Calculated properties

formula, case, method, remark, result
CH3CN adsorbed on the Si-terminated CoSi2(111) surface pre-covered by 5.4 N nm⁻², surface cell area 1.12 nm², rev-vdW-DF2, the surface itself rearranges; the layer has a lower arrangement that the search missed; may include a further rebuilding of the surface; the layer is metastable, shortest N–Si bond length between adsorbate and surface 1.88 angstrom; d_max(C-H) within the adsorbate 1.12 angstrom; intra-adsorbate C–C bond length 1.43 angstrom; C–N bond length in the adsorbate 1.16 angstrom
aniline adsorbed on bare β-Si3N4(10-10), 0.76 intact molecules per nm², r2SCAN+rVV10, "at best metastable, as a reacted form is lower in r2SCAN+rVV10; a bond of the surface opens", shortest bond from adsorbate N to surface Si 1.94 angstrom; largest change in C-N bond length on adsorption 0.069 angstrom; largest Δd(C-C) on adsorption -0.016 angstrom; largest change in N-H bond length on adsorption 0.014 angstrom
N(CH3)2 adsorbed on Ni/Si-terminated NiSi(010) (axes b < a < c), -, rev-vdW-DF2, -, shortest N–Si bond length between adsorbate and surface 1.99 angstrom; d_max(C-H) within the adsorbate 1.11 angstrom; d_max(C-N) within the adsorbate 1.49 angstrom